Simulation summary

low-density a-InGaZnO4 (ρ = 5.53 g/cm³), O atom (bonded to 2 In and 1 Ga; 3.73 Å from the defect) at interstitial H (charge +1; as a hydroxyl; nearest metals In at 2.6 Å, In at 2.7 Å, Zn at 2.8 Å, Zn at 3.0 Å and In at 3.1 Å) by r2SCAN meta-GGA (remark: not checked against measurements; a learned potential made the glass; without the cell's charged background, about 0.2 eV higher per unit of positive charge; with the core hole its sign may differ) => initial-state O 1s core-level shift (CLS) from the mean O binding energy in the defect-free film -0.36 eV, initial-state O 1s core-level shift (CLS) from the same atom's binding energy in the pristine structure -0.25 eV